Computed values

formula & space group & system & functional & remark & result \\
\hline
tetragonal MnTiSr$_{2}$O$_{6}$ & P4/mmm, tetragonal & - & PBE & not the ground state; doubtful & density of states within about 0.2 eV of the Fermi energy 0.057 states/eV per atom; degree of spin polarisation around E$_{F}$ 98.03 % \\
A15 Mo3Si & Pm-3n & -3% biaxial strain in the (110) plane, other dimensions held & PBE & doubtful & density of states within about 0.2 eV of the Fermi energy 0.396 states/eV per atom \\
orthorhombic InAgAu$_{2}$ & Pmm2, orthorhombic & +3.6% [001]/[100] shear strain & PBEsol & - & density of states within about 0.2 eV of the Fermi energy 0.260 states/eV per atom; average electron speed at the Fermi level 11.41 10⁵ m/s; strain energy E$_{s}$ 2.656 meV atom⁻¹; σ$_{shear}$ 1.477 GPa \\
trigonal CuPt & P3m1, trigonal & - & LDA & - & density of states within about 0.2 eV of the Fermi energy 0.530 states/eV per atom \\
TaMnNiAl & F-43m & on the lattice of TaMnIrAl & PBE & - & density of states within about 0.2 eV of the Fermi energy 0.797 states/eV per atom; average electron speed at the Fermi level 2.825 10⁵ m/s; maximum atom-resolved spin moment 0.001 Bohr magnetons \\
tetragonal BiAlCa$_{4}$ & P4mm, tetragonal & - & r2SCAN+rVV10 & - & density of states within about 0.2 eV of the Fermi energy 0.654 states/eV per atom \\
trigonal Nb$_{2}$SnS$_{6}$ & P$\bar{3}$m1, trigonal & keeping the SnPt$_{2}$S$_{6}$ lattice & PBE+D3(BJ) & - & density of states within about 0.2 eV of the Fermi energy 0.600 states/eV per atom \\
L10-ordered GaMn & - & - & PBEsol & - & density of states within about 0.2 eV of the Fermi energy 0.462 states/eV per atom; average electron speed at the Fermi level 5.264 10⁵ m/s; degree of spin polarisation around E$_{F}$ -26.40 %; maximum atom-resolved spin moment 2.374 Bohr magnetons \\
tetragonal VW$_{2}$HfN$_{2}$ & P4mm, tetragonal & - & WC & - & density of states within about 0.2 eV of the Fermi energy 0.416 states/eV per atom \\
cubic GaAgK$_{2}$H$_{6}$ & Fm$\bar{3}$m, cubic & under 3 GPa & PBE & - & density of states within about 0.2 eV of the Fermi energy 0.098 states/eV per atom \\
TaHfC2 & R-3m & - & optB88-vdW & - & density of states within about 0.2 eV of the Fermi energy 0.287 states/eV per atom; average electron speed at the Fermi level 7.260 10⁵ m/s \\
tetragonal Ga$_{2}$HfCo$_{2}$ & I4/mmm, tetragonal & - & r2SCAN+rVV10 & - & density of states within about 0.2 eV of the Fermi energy 0.452 states/eV per atom \\